First-principles data

added chlorine atom in amorphous Ti37Al27C36, one amorphous cell, energetically most favourable site, Ti 2.46 Å, Ti 2.54 Å, Ti 2.57 Å, Ti 2.75 Å, Ti 2.95 Å nearby, zero-point energy excluded; DFT (r2SCAN) (remark: not checked against measurements; a site's energy may be too low, if the glass itself settled; a most stable site has a host atom moved to another place, and a lower one may have been missed; a learned potential made the glass); energy change per atom on dissolving from Cl2 gas into the most stable site: -0.61 eV
added oxygen atom in amorphous TiSi, most favorable site in a single supercell, 1.99, 2.01, 2.01 and 2.03 Å from nearby Ti atoms, zero-point energy not included; RPBE on rescaled r²SCAN geometries (remark: not checked against measurements; a site's energy may be too low, if the glass itself settled; a most stable site has a host atom moved to another place, and a lower one may have been missed; a learned potential made the glass); solution energy E_s per dissolved atom at the energetically preferred site, from O2 gas (spin S = 1): -3.43 eV
added boron atom in amorphous Ta2N, in one cell, at the most stable site, with nearby atoms Ta 2.30, Ta 2.40, Ta 2.43, Ta 2.43, Ta 2.46, Ta 2.47, Ta 2.48, Ta 2.83 Å away, without zero-point energy; PBEsol on rescaled r²SCAN geometries (remark: not checked against measurements; a most stable site has a host atom moved to another place, and a lower one may have been missed; a learned potential made the glass); solution energy per atom at the lowest-energy site, referenced to α-rhombohedral B: -1.31 eV
added nitrogen atom in amorphous Ta50N32O18, avg. over cells, w/o ZPE; DFT (r2SCAN) (remark: not checked against measurements; a site's energy may be too low, if the glass itself settled; a most stable site has a host atom moved to another place, and a lower one may have been missed; a cell of the glass isn't fully settled; a learned potential made the glass); energy change per atom on dissolving from N2 gas into the most stable site: -2.39 eV
added carbon atom in amorphous Ti42Si8N50, in one cell, at the most stable site, with nearby atoms Si 1.92, Si 1.96, Ti 2.25, Ti 2.25, Ti 2.32, Ti 2.36 Å away, without zero-point energy; PBEsol on rescaled r²SCAN geometries (remark: not checked against measurements; a most stable site has a host atom moved to another place, and a lower one may have been missed; a learned potential made the glass); E_sol per atom at the most stable site, diamond reference: -0.20 eV
an extra O atom in amorphous Ni60Nb40, in one cell, at the most stable site, with nearby atoms Ni 2.03, Nb 2.07, Nb 2.14, Nb 2.15, Nb 2.15 Å away, without zero-point energy; PBEsol on rescaled r²SCAN geometries (remark: not checked against measurements; a learned potential made the glass); solution energy E_s per dissolved atom at the energetically preferred site, from O2 gas (spin S = 1): -3.29 eV
added chlorine atom in amorphous Ta4N, one amorphous cell, energetically most favourable site, Ta 2.47 Å, Ta 2.54 Å, Ta 2.64 Å, Ta 2.64 Å, Ta 2.70 Å nearby, zero-point energy excluded; RPBE on rescaled r²SCAN geometries (remark: not checked against measurements; a most stable site has a host atom moved to another place, and a lower one may have been missed; a learned potential made the glass); energy change per atom on dissolving from Cl2 gas into the most stable site: 0.33 eV
added hydrogen atom in amorphous W4N, one cell, most stable site, distances to neighboring W atoms 1.88, 1.94 and 1.96 Å, without ZPE correction; DFT (r2SCAN) (remark: not checked against measurements; a learned potential made the glass); energy change per atom on dissolving from H2 gas into the most stable site: -0.27 eV
an extra Ar atom in amorphous Ta2N, mean over cells, without zero-point energy; RPBE on rescaled r²SCAN geometries (remark: not checked against measurements; the glass itself settled at a site, which makes this unsure; a most stable site has a host atom moved to another place, and a lower one may have been missed; a site's energy may be too low, if the glass itself settled; a learned potential made the glass); incorporation energy at the most stable site per atom, relative to Ar gas: 3.75 eV
added oxygen atom in amorphous Ti35Si22N43, one cell, deepest site, nearby atoms: Si 1.67 Å, Si 1.70 Å, Ti 2.27 Å, ZPE omitted; RPBE on rescaled r²SCAN geometries (remark: not checked against measurements; a site's energy may be too low, if the glass itself settled; a cell of the glass isn't fully settled; a most stable site has a host atom moved to another place, and a lower one may have been missed; a learned potential made the glass); solution energy E_s per dissolved atom at the energetically preferred site, from O2 gas (spin S = 1): -4.35 eV
an extra Ar atom in amorphous TiSi, in one cell, at the most stable site, with nearby atoms Ti 2.58, Ti 2.60, Si 2.81, Si 2.83, Ti 3.15, Ti 3.25 Å away, without zero-point energy; PBEsol on rescaled r²SCAN geometries (remark: not checked against measurements; a site's energy may be too low, if the glass itself settled; a most stable site has a host atom moved to another place, and a lower one may have been missed; a learned potential made the glass); incorporation energy at the most stable site per atom, relative to Ar gas: 4.05 eV
added hydrogen atom in amorphous Cu60Zr40, most favorable site in a single supercell, 2.07, 2.12, 2.12 and 2.14 Å from nearby Zr atoms, zero-point energy not included; DFT (r2SCAN) (remark: this method missed its lab check on diffusion barriers; a learned potential made the glass); energy change per atom on dissolving from H2 gas into the most stable site: -0.91 eV
an extra B atom in amorphous Ti42Si8N50, mean over cells, without zero-point energy; RPBE on rescaled r²SCAN geometries (remark: not checked against measurements; a most stable site has a host atom moved to another place, and a lower one may have been missed; the glass itself settled at a site, which makes this unsure; a cell of the glass isn't fully settled; a learned potential made the glass); solution energy per atom at the lowest-energy site, referenced to α-rhombohedral B: -0.85 eV
an extra S atom in amorphous W2N, in one cell, at the most stable site, with nearby atoms W 2.31, W 2.37, W 2.46, W 2.47, W 2.53 Å away, without zero-point energy; PBEsol on rescaled r²SCAN geometries (remark: not checked against measurements; the glass itself settled at a site, which makes this unsure; a cell of the glass isn't fully settled; a most stable site has a host atom moved to another place, and a lower one may have been missed; a learned potential made the glass); solution energy E_s per dissolved atom at the energetically preferred site, from S2 gas (spin S = 1): -2.34 eV
an extra C atom in amorphous Ti35Si22N43, in one cell, at the most stable site, with nearby atoms Si 1.88, Ti 2.04, Ti 2.05, Ti 2.22, Ti 2.22 Å away, without zero-point energy; DFT (r2SCAN) (remark: not checked against measurements; a site's energy may be too low, if the glass itself settled; a cell of the glass isn't fully settled; a most stable site has a host atom moved to another place, and a lower one may have been missed; a learned potential made the glass); E_sol per atom at the most stable site, diamond reference: -0.02 eV
added oxygen atom in amorphous Ni55W45, one amorphous cell, energetically most favourable site, W 2.02 Å, W 2.07 Å, W 2.09 Å, W 2.12 Å, W 2.20 Å nearby, zero-point energy excluded; DFT (r2SCAN) (remark: not checked against measurements; a learned potential made the glass); solution energy E_s per dissolved atom at the energetically preferred site, from O2 gas (spin S = 1): -2.35 eV